Simulation summary

formula; symmetry; method; computed E_g [eV]
Bi24WSb7Te48; Cm; HSE; 0.78
Rb2CdSiSe4; I-42m; evGW0; 4.24